At the r2SCAN+rVV10 level, the reaction Si-O + NH3 → Si-NH2 + H-O of one molecule with one Si-O bond in amorphous Al₂SiO₅ network (at one 1.57 Å bond picked for a low transition state, with the attacked Si bonded to 4 O, and the leaving O to 1 Si and 1 Al at an angle of 147° to the bond, at the transition state) (remark: a learned potential made the glass; other bonds change too; the attacked bond doesn't fully break) shows a Bader charge on the attacked Si atom of 3.22 e, a partial charge (Bader) on the leaving O of -1.54 e, a Bader effective charge of the N atom originating from the molecule of -1.51 e and a net atomic charge of the transferred H from Bader analysis of 0.67 e.
At the r2SCAN+rVV10 level, the reaction Si-O + H2 → Si-H + H-O of one molecule with one Si-O bond in organosilicate glass (SiCOH) with two methyl groups to three Si (modelled as Si27C18O45H54) (at one 1.63 Å bond picked for a low transition state, with the attacked Si bonded to 3 O and 1 C, and the leaving O to 2 Si at an angle of 134° to the bond, with the molecule beside it, before it reacts) (remark: the glass is a bond-switching model) shows a Bader charge on the attacked Si atom of 3.14 e, a partial charge (Bader) on the leaving O of -1.64 e, a Bader charge q of the attacking H from the incoming molecule of -0.01 e and a net atomic charge of the transferred H from Bader analysis of 0.01 e.
At the r2SCAN+rVV10 level, the reaction Si-C + H2 → Si-H + H-C of one molecule with one Si-C bond in a-SiCN:H with 39 at.% H (modeled as Si₃₆N₂₂C₂₈H₅₄) (pre-reaction complex at one 1.92 Å Si–C bond chosen for a low-energy transition state, attacked Si bonded to 2 N and 2 C, leaving C bonded to 1 H and 3 Si at 93°, 102° and 146° to that bond) (remark: the glass is a bond-switching model) shows a Bader charge on the attacked Si atom of 2.87 e, a partial charge (Bader) on the leaving C of -2.12 e, a Bader charge q of the attacking H from the incoming molecule of -0.01 e and a net atomic charge of the transferred H from Bader analysis of 0.01 e.
At the r2SCAN+rVV10 level, the reaction Si-O + NH3 → Si-NH2 + H-O of one molecule with one Si-O bond in amorphous SiOₓ with x = 1.75 (modelled as Si40O70) (at one 1.61 Å bond picked as typical, with the attacked Si bonded to 4 O, and the leaving O to 2 Si at an angle of 142° to the bond, at the transition state) (remark: the glass is a bond-switching model) shows a Bader charge on the attacked Si atom of 3.22 e, a partial charge (Bader) on the leaving O of -1.52 e, a Bader effective charge of the N atom originating from the molecule of -1.59 e and a net atomic charge of the transferred H from Bader analysis of 0.63 e.